With DFT (PBEsol), we obtain for V₇Ru₅ (Cmmm) a volume of 13.0 Å^3/atom.
With r2SCAN meta-GGA, we obtain for HfSi₂C₃ (P3m1) an E_form of -0.22 eV atom⁻¹.
With DFT-LDA, we obtain for Sc₂O (11-20) (P-3m1) (4.8 Å slab) (remark: doubtful: it includes the strain energy of another functional's geometry) a surface energy of 1.67 J m-2.
With r2SCAN+rVV10, we obtain for Hg on the In site (site 3 of 3) in YIn₆GaN₈ (P-42m) (on 1 of 12 sublattice sites) a total magnetic moment per cell of 1 Bohr magnetons and a highest spin moment of any atom of 0.164 Bohr magnetons.
Calculations on Cd on the Hg site (site 2 of 2) in Hg₂Mo₂O₇ (P-1) (on 1 of 8 sublattice sites) with HSE06 hybrid DFT yield a calculated widest band gap in the vicinity of the Fermi level of 2.960 eV and a calculated occupied-unoccupied gap of 2.960 eV.
With r2SCAN+SOC, we obtain for La₅IrGa₂ (100) (Pbam) (19.8 Å slab) (remark: doubtful: it includes the strain energy of another functional's geometry) a surface energy of 0.74 J m-2.
With HSE06 hybrid DFT, we obtain for Cd substituting for Na in CsNa2As (Pmmn) (1 in 16) a substitution energy of 0.69 eV.
Calculations on a neutral O monovacancy (next to 2 Fe) in Sr₃Fe₂SnO₉ (P-3) (45-atom supercell) with r2SCAN meta-GGA yield a D(E) averaged from about 0.4 eV below to about 0.4 eV above E_F of 0.051 states/eV per atom, a spin polarization near the Fermi level of 82.55 %, a total magnetic moment per cell of 26 Bohr magnetons and a highest spin moment of any atom of 3.642 Bohr magnetons.
Calculations on LiTaRuSi (110) (F-43m) (10.6 Å slab) with r2SCAN meta-GGA yield a surface energy of 2.30 J m-2.
With DFT-LDA, we obtain for In on the Mg site in ordered Mg₀.₅Zn₀.₅Se (I-42d) (on 1 of 8 sublattice sites) (remark: doubtful: it includes the strain energy of another functional's geometry) a substitution energy of 2.39 eV.
With rMS-RPBEl, we obtain for AuHf (001) (P4/nmm) (12.5 Å slab) (remark: doubtful: it includes the strain energy of another functional's geometry) a surface energy of 2.37 J m-2.
With r2SCAN+D3(BJ), we obtain for the (001) surface of alpha-AgVO3 (C2/c) (10.6 Å film) an ionisation energy of 7.09 eV.
With r2SCAN meta-GGA, we obtain for S on the I site (next to 4 K and 2 Na) in ordered K₀.₆Na₀.₄I (Immm) (on 1 of 15 sublattice sites) a total magnetic moment per cell of 1 Bohr magnetons.
With HSEsol, we obtain for Pd₄Al₇Co (Immm) (two dopants in close proximity) (remark: doubtful: it includes the strain energy of another functional's geometry) a pair interaction energy E_int (negative values indicate attraction) of -0.149 eV.
Calculations on Au substituting for Ru in RuRh2Ga3 (P-3m1) (16.7% Au) with HSE06 hybrid DFT yield a D(E) averaged from about 0.4 eV below to about 0.4 eV above E_F of 0.153 states/eV per atom.
Calculations on a neutral Mo monovacancy in MoPt₆Pd (P4/mmm) (32-atom host supercell, chemical potentials taken from the elemental phases) with DFT (PBEsol) (remark: doubtful) yield an energy of formation of 1.82 eV.
With r2SCAN meta-GGA, we obtain for Cu₃PtZn (C2/c) a volume of 12.7 Å^3/atom.
Calculations on a neutral Al monovacancy (site 1 of 3) in In₄Al₃Sb₇ (Cm) (42-atom host supercell, chemical potentials taken from the elemental phases) with mBEEF (remark: doubtful: it includes the strain energy of another functional's geometry) yield an energy of formation of 3.02 eV.
With r2SCAN meta-GGA, we obtain for a neutral As-on-Na antisite in NaAsS2 (Cc) (32-atom cell, from the pure elements) an energy of formation of 3.80 eV.
Calculations on Pb on the Ge site in La₄GeAs₂ (I-42d) (on 1 of 4 sublattice sites) with DFT-LDA (remark: doubtful: it includes the strain energy of another functional's geometry) yield a substitution energy of 0.53 eV.
Calculations on nine-layer rhombohedral BaRuO₃ with GAM yield a D(E) averaged from about 0.4 eV below to about 0.4 eV above E_F of 0.635 states/eV per atom.
With DFT (PBEsol), we obtain for V₂WFe (Fm-3m) a frequency of the lowest Γ-point optical mode (negative values denote imaginary frequencies) of 232.8 cm⁻¹.
Calculations on Ta on the Gd site in GdV₂O₄ (I4₁/amd) (on 1 of 4 sublattice sites) with r2SCAN meta-GGA (remark: not the ground state) yield a D(E) averaged from about 0.4 eV below to about 0.4 eV above E_F of 0.300 states/eV per atom, a spin polarization near the Fermi level of 85.17 %, a total magnetic moment per cell of 43 Bohr magnetons and a highest spin moment of any atom of 6.782 Bohr magnetons.
Calculations on MoSi₅C₆ (P3m1) with DFT (PBEsol) yield a D(E) averaged from about 0.4 eV below to about 0.4 eV above E_F of 0.185 states/eV per atom.